a-InGaZnO4 at a low density of 5.24 g/cm³, Ga atom (bonded to 4 O; 3.40 Å from the defect) at an O vacancy holding one H (charge -1; as H on metal; the missing O was bonded to 2 In and 2 Zn; nearest metals In at 1.7 Å, Zn at 1.8 Å, In at 2.1 Å, Zn at 2.3 Å and Ga at 3.4 Å) / r²SCAN (remark: such values missed their lab check; a learned potential made the glass; it may ionize in a larger cell; metals trap two of the electrons, and in HSE06 such forms are almost never as stable as charge +1) / ⁷¹Ga C_Q: 24.1 MHz / EFG asymmetry parameter η: 0.19